{"formula": "half-Heusler TaIrGe", "case": "+2.4% (110) biaxial strain", "xc": "r2SCAN", "V/N [Å³/atom]": 18}